DFT results

PET-OMat-S (machine-learned potential) predicts that Y2CoSn3 [Cm] has an E_f of -0.5 eV per atom.
PBEsol gives SnHg2Se2Te [Imm2] an E_f of -0.2 eV per atom.
rVV10 predicts that Sn2O3 [R-3] has an E_f of -1.6 eV per atom.
MS2 predicts that WMoIrPt [Pmmm] (remark: doubtful: it includes the strain energy of another functional's geometry) has an E_f of -0.3 eV per atom.
MS1 predicts that ZnAl2Se4 [I-4] has an E_f of -0.9 eV per atom.
PET-MAD-S 1.6 (machine-learned potential) gives CdThF6 [Fm-3m] an E_f of -3.6 eV per atom.
PET-OMAD-S (machine-learned potential) predicts that CaTaP2 [R-3m] has an E_f of -1.0 eV per atom.
r2SCAN gives Ag2ZnTiS4 [I-4] an E_f of -0.9 eV per atom.
r2SCAN gives Mg5S3Te2 [Imm2] an E_f of -1.4 eV per atom.
LDA predicts that CdHg3Zn2Se6 [Cm] (remark: doubtful: it includes the strain energy of another functional's geometry) has an E_f of -0.4 eV per atom.
r2SCAN gives AgIrS2 [R-3m] an E_f of -0.4 eV per atom.
r2SCAN+rVV10 gives Sn7PbO12 [P1] an E_f of -1.5 eV per atom.
r2SCAN+D3(BJ)+SOC gives Hf2RuAu [Fm-3m] an E_f of -0.5 eV per atom.
HSE06 gives ZnCdSn2P3Sb [P1] an E_f of -0.2 eV per atom.
r2SCAN predicts that ScZnGaO4 [Imma] has an E_f of -2.6 eV per atom.
SG4 gives Ba2MgCu [R3m] an E_f of 0.0 eV per atom.